r²SCAN gives Cd8 S3 Se1 Te4 (space group Pm, no. 6) (remark: doubtful: it includes the strain energy of another functional's geometry) an alloy formation enthalpy from the R3m parent compounds Cd2SeTe and Cd2STe of 0.538 meV/atom.
HSE predicts that Cd4SeSTe2 (space group Pm) (remark: doubtful: it includes the strain energy of another functional's geometry) has an alloy formation enthalpy from the R3m parent compounds Cd2SeTe and Cd2STe of -0.054 meV/atom.